{"formula": "Mo diffusion along the coincidence interface of Ru(0001) with O-terminated α-quartz SiO2(0001)", "case": "matched at 13:4 surface cells, rotated by 13.9°, SiO2 strained by -0.9% and -0.9%", "xc": "RPBE", "remark": "the same calculation in r2SCAN missed its lab check; an idealized interface; metastable, as the host can rebuild around the defect", "segregation energy from its most stable site in bulk Ru (negative if bound) [eV]": -1.01}
{"formula": "diffusion of Ti along the (11-23)[1-100] symmetric tilt GB in hcp Ru", "xc": "RPBE", "remark": "the same calculation in r2SCAN missed its lab check", "segregation energy from its most stable site in bulk Ru (negative if bound) [eV]": -0.78}